First-principles data

Within DFT-HSE06, a substitutional Y impurity at the Zr site (Y_Zr) in HfZrO₄ (hafnium zirconate) [Pc] (ordered phase of the alloy, minimum-energy defect configuration at each q) (remark: not checked against measurements) is found to have a lowest principal value of the force dipole tensor at defect charge q = -1, Fermi level at the top of the valence band (positive when it dilates the crystal) of 5.5 eV, an elastic dipole tensor, middle principal component, q = -1, EF at VBM, positive if the defect expands the lattice of 9.3 eV and a largest elastic dipole eigenvalue at charge -1, Fermi energy at the valence-band maximum (positive if the lattice expands) of 12.4 eV.